{"compound": "amorphous InGaZnO_x (In/Ga/Zn molar ratio 1/3/6)", "system": "Ga atom (bonded to 4 O; 2.74 Å from the defect) at interstitial H (charge -1; as a hydroxyl; nearest metals Zn at 2.3 Å, Zn at 2.5 Å, Ga at 2.6 Å, Ga at 2.6 Å and Zn at 2.7 Å)", "method": "DFT (r2SCAN)", "remark": "such values missed their lab check; a learned potential made the glass; it may ionize in a larger cell; metals trap two of the electrons, and in HSE06 such forms are almost never as stable as charge +1; the sign means little, as η is near 1", "C_Q(⁷¹Ga) [MHz]": -8.8, "quadrupolar asymmetry parameter ηQ": 0.95}
{"compound": "rock-salt ZrN", "space_group": "Fm-3m", "system": "Fe on Zr's site", "method": "DFT (PBEsol)", "remark": "not checked against measurements", "relaxation volume ΔV_rel [Å3]": -3.4, "local magnetic moment on the solute atom [Bohr magnetons]": 3.0, "change in total magnetic moment due to the defect [Bohr magnetons]": 3.1, "strain derivative of the formation energy under tensile biaxial strain in the (001) plane [meV/%]": 93, "∂E_form/∂ε for [100] uniaxial loading with free lateral relaxation, tensile strain positive [meV/%]": 39}
{"compound": "tetragonal strontium titanate", "system": "Os_Ti defect, charge 0, spin 1, about C1 symmetry, nucleus: O with 1 Ti at 1.93 Å, 1 Os at 1.99 Å and 3 Sr at 2.67 to 2.81 Å, 1.99 Å from the atom with the most spin", "method": "DD-PBE0 on HSE06 geometries", "remark": "some of the distortion may be the host's own", "isotropic hyperfine parameter a for ¹⁷O [MHz]": -0.43, "¹⁷O anisotropic hfi parameter (A∥ − a)/2 [MHz]": -3.59, "¹⁷O quadrupolar coupling constant CQ [MHz]": -3.84, "net unpaired spin inside the atomic Voronoi polyhedron [electrons]": 0.056}
{"compound": "Au at the coincidence heterointerface of Cu(111) on Si-terminated 3C-SiC(111)", "system": "substitution at the most compressed Cu site, coverage one solute per 0.72 nm², 13 and 9 surface cells matched, relative rotation 13.9°, SiC strained -1.4% and -1.4%", "method": "DFT (r2SCAN)", "remark": "not checked against measurements; an idealized interface, with no sites tried inside the SiC", "segregation energy from substitutional solution in bulk copper (negative when the solute is bound) [eV]": -0.02}
{"compound": "non-crystalline Ga2O3", "system": "reaction Ga-O + HF → Ga-F + H-O of one molecule with one Ga-O bond, one bond chosen as representative, 1.84 Å long, coordination 5 O at the attacked Ga and 3 Ga at the leaving O, angles to the bond at that O 99° and 129°", "method": "rev-vdW-DF2 on r2SCAN+rVV10 geometries", "remark": "barely checked against measurements; a learned potential made the glass; other bonds change too; probably about 0.2 eV too low, to judge by coupled cluster on molecules; the search is unsure in glasses with a metal; the attacked bond doesn't fully break", "energy of the transition state with respect to the separated reactants (free molecule and glass) [eV]": 0.83, "barrier to reaction from the molecule's energetically most favourable state beside the bond [eV]": 1.41}
{"compound": "amorphous InZnO_x (In/Zn = 1/1)", "system": "10 non-hydroxyl O atoms (those within 4 Å of the defect) at interstitial H (charge +1; as a hydroxyl; nearest metals Zn at 2.3 Å, Zn at 2.3 Å, Zn at 2.6 Å, Zn at 2.9 Å and In at 3.0 Å)", "method": "DFT (r2SCAN)", "remark": "not checked against measurements; a learned potential made the glass; without the cell's charged background, about 0.2 eV higher per unit of positive charge", "average O 1s XPS binding-energy shift (initial-state approximation, referenced to the same atoms without the defect) [eV]": 0.07}
{"compound": "non-crystalline Al2SiO5", "system": "reaction Al-O + HBr → Al-Br + H-O of one molecule with one Al-O bond, one bond chosen as representative, 1.81 Å long, coordination 4 O at the attacked Al and 3 Al at the leaving O, angles to the bond at that O 110° and 115°", "method": "transition-state theory on r2SCAN+rVV10", "remark": "not checked against measurements; a learned potential made the glass; other bonds change too; the search is unsure in glasses with a metal; the attacked bond doesn't fully break; no tunnelling or back reaction", "log₁₀ k (k in s⁻¹, from the reactant complex, 400 °C)": 4.0, "log10 of the rate in s⁻¹, normalized per bond, at the equilibrium gas loading for 1 bar and 400 °C": -18.0, "log₁₀ k (k in s⁻¹, from the reactant complex, 900 °C)": 7.6, "log10 of the rate in s⁻¹, normalized per bond, at the equilibrium gas loading for 1 bar and 900 °C": -8.2}
{"compound": "cubic yttrium oxide", "system": "N_O-H_i associate, charge -1, spin 1/2, about C1 symmetry, nucleus: O with 4 Y at 2.22 to 2.29 Å, 2.25 Å from the atom with the most spin", "method": "DD-PBE0 on HSE06 geometries", "remark": "this charge is never the stable one", "isotropic hyperfine parameter a for ¹⁷O [MHz]": -14.3, "¹⁷O anisotropic hfi parameter (A∥ − a)/2 [MHz]": -3.43, "¹⁷O quadrupolar coupling constant CQ [MHz]": -0.97, "net unpaired spin inside the atomic Voronoi polyhedron [electrons]": 0.062}
{"compound": "single K atom on freestanding 1H-TaS2 monolayer with one S vacancy in the top S layer", "system": "adsorbed from above", "method": "rev-vdW-DF2", "shortest potassium–sulfur distance [Å]": 3.59}
{"compound": "gaseous SbH2(NMe2)", "system": "name: (dimethylamido)dihydridoantimony", "method": "binary-encounter-Bethe (BEB) theory on G0W0 levels//ωB97X-D3(BJ)", "remark": "this method missed its lab check", "peak electron-impact total ionization cross section (TICS) [Å²]": 14.2}
{"compound": "interstitial H in amorphous In-Hf oxide (In:Hf = 5:1)", "system": "155-atom sample no. 4", "method": "DD-PBE0 + transition-state theory with r2SCAN prefactors", "remark": "a learned potential made the glass; the activation energy is too high, to judge by measurements on In-Ga-Zn oxides", "log₁₀(D / cm² s⁻¹) at 100 °C for EF = E_CBM, including trapping at q = -1": -21.3, "log₁₀(D / cm² s⁻¹) at 200 °C for EF = E_CBM, including trapping at q = -1": -17.0, "log₁₀(D / cm² s⁻¹) at 300 °C for EF = E_CBM, including trapping at q = -1": -14.1, "log₁₀(D / cm² s⁻¹) at 400 °C for EF = E_CBM, including trapping at q = -1": -12.1}
{"compound": "interstitial H in amorphous In-Si oxide (In:Si = 14:1)", "method": "HSE06 (relaxed in HSE06) + transition-state theory with r2SCAN prefactors", "remark": "a learned potential made the glass; the activation energy is too high, to judge by measurements on In-Ga-Zn oxides", "standard deviation among samples of the activation energy of the defect diffusivity D, charge +1, 100 to 400 °C [eV]": 0.12}